{"formula": "(2×1)-reconstructed Si(100) carrying one Cl on every dimer atom", "case": "etch step (*Ge)2(*GeCl)SiCl + Cl(g) → (*Ge)(*GeCl)SiCl2 + *Ge• (Cl• breaking the Si-Ge back bond, from the Si side; Ge in place of three of the site's Si neighbours), 1.18 nm² surface cell", "xc": "rev-vdW-DF2//r2SCAN+rVV10", "remark": "not checked against measurements; without the halogen atom's spin-orbit coupling", "pre-reaction adsorption energy, negative for a bound state [eV]": -0.39}
{"formula": "α-cristobalite SiO2(101) with 4.9 NH2 per nm²", "case": "Zr atom (in C6H18N3Zr; bonded to 3 N, and to 2 N of the surface) of the adsorbed product of the step N-H* + Zr(NMe2)4 → N-Zr(NMe2)3* + HNMe2, coverage 0.61 per nm²", "xc": "r2SCAN+rVV10", "remark": "one of several forms of this termination; the surface is metastable, as it has a lower form; the product may have lower forms", "shortest Zr-N bond distance [Å]": 2.07, "length of the longest zirconium–nitrogen bond [Å]": 2.09, "shortest Zr–N_surf bond distance [Å]": 2.13, "max. Zr-N bond length (adsorbate-substrate) [Å]": 2.61, "Δz above the uppermost heavy atom of the adsorbate-free surface [Å]": 1.5}
{"formula": "IrAl(110)/O-terminated α-quartz SiO2(0001) coincidence interface with W substituted on Ir sites", "case": "1 solute per 1.27 nm², 10:6 surface unit cell match, twist angle 0°, SiO2 strain 1.4% and -0.6%", "xc": "r2SCAN", "remark": "this method missed its lab check; an idealized interface, with no sites tried inside the SiO2; the partner has distorted; the host has moments that may be an artifact; the conductor would break within itself first; the fracture surfaces are metastable; the bare oxygen-rich face may have a lower form", "Rice-Wang change in cleavage work per impurity atom (negative when embrittling), impurity left on the IrAl side of the cleaved interface [eV]": 1.25, "ΔW_sep/A, solute on the IrAl fracture surface [J/m2]": 0.16}
{"formula": "β-Si3N4", "sg": "P63/m", "case": "Pd on Si's site, charge -3, spin 1/2, about C1 symmetry, nucleus: Pd with 4 N at 2.01 to 2.26 Å and 1 Si at 2.41 Å, part of the defect and with the most spin", "xc": "PBEsol on HSE06 geometries", "remark": "transition-metal guests' couplings missed their lab check; the orbital term is left out, and may be large", "¹⁰⁵Pd isotropic hyperfine coupling constant A_iso [MHz]": -59.5, "b(¹⁰⁵Pd) [A∥ = a + 2b] [MHz]": 27.4}
{"formula": "polar Pca2₁ phase of HfO2 with 6.25 cat.% Sc and compensating vacancies on 1.56% of O sites", "case": "(111) film with εxx = εyy = +2% in the film plane, one Hf30Sc2O63 SQS supercell, all polar units switched together via the tetragonal phase", "xc": "HSE06 on r2SCAN+rVV10 geometries", "remark": "not checked against measurements", "polarization switching barrier [meV per formula unit]": 54.2}
{"formula": "bare θ-TaN(0001), ending in Ta", "case": "C atom (in C2H5; bonded to 2 H and C, and to 3 Ta of the surface) of reacted EtSH (split into C2H5 (on Ta), S (on Ta) and H (on Ta)), 1.12 nm⁻² coverage", "xc": "RPBE ΔSCF on r2SCAN+rVV10 geometries", "remark": "not checked against measurements; the surface is metastable, as it has a lower form; other products may be lower", "core-level C 1s binding-energy shift (relative to C bonded to 2 H, C and S in gaseous EtSH, after adding the adsorbate-free surface's work function) [eV]": -1.76}
{"formula": "ZrSiO4 with an amorphous structure", "case": "reaction Si-O + H2 → Si-H + H-O of one molecule with one Si-O bond, at the TS of a bond of 1.67 Å taken as typical, attacked Si having 4 O neighbours, leaving O having 1 Si and 2 Zr neighbours at 126° and 129° from the bond", "xc": "r2SCAN+rVV10", "remark": "a learned potential made the glass", "QTAIM charge of the attacked Si center [e]": 3.16, "Bader charge on the leaving O atom [e]": -1.28, "partial charge (Bader) on the attacking H of the molecule [e]": -0.31, "Bader charge of the transferred hydrogen [e]": 0.24}
{"formula": "CH3CH2I(ad) → C2H5(ad) + I(ad) on EtCp/Ru(0001) (EtCp precoverage 1.9 × 10¹⁴ cm⁻²)", "case": "surface cell area 1.59 nm²", "xc": "harmonic transition-state theory on optB88-vdW//rev-vdW-DF2", "remark": "the same calculation in rev-vdW-DF2 missed its lab check on clean surfaces' barriers; further bonds break past the saddle", "log10 of the forward rate constant in s⁻¹ at 200 °C": 11.8, "log10 of the forward rate constant in s⁻¹ at 300 °C": 12.0, "log10 of the forward rate constant in s⁻¹ at 400 °C": 12.2, "log10 of the backward rate constant in site⁻¹ s⁻¹ at 300 °C and unit coverages": 0.9}